{"compound": "hydroxylated monoclinic HfO2(-111), with 2.3 terminal OH and 2.3 bridging OH per nm²", "system": "Zn atom (bonded to 2 C, and to O and Hf of the surface) of intact adsorbed ZnMe2, coverage 0.76 per nm²", "method": "HSE06 ΔSCF on r²SCAN+rVV10 geometries", "remark": "not checked against measurements", "core-level Zn 2p3/2 binding-energy shift (relative to Zn bonded to 2 C in gaseous ZnMe2) [eV]": -1.86}